With DFT (PBEsol), we obtain for RuIrNi₃Al₅ (P1̄) (P1̄ ordering, 67% unlike pairs) a K0 of 166 GPa.